Simulation summary

Q: What does PBEsol give for Hf4CN3 (Pm-3m, #221) (under biaxial strain of -1% in the (001) plane)?
A: The DOS near E_F (about ±0.2 eV) is 0.264 states/eV per atom, the strain energy per atom is 5.538 meV per atom and the average in-plane normal stress (+ tensile, − compressive) is -7.318 GPa.

Task: estimate the PBE+D3(BJ) result for MoReSn2S8 (P3m1, #156) (under biaxial strain of -2% in the (0001) plane).
Answer: volume per atom 18.9 Å³ per atom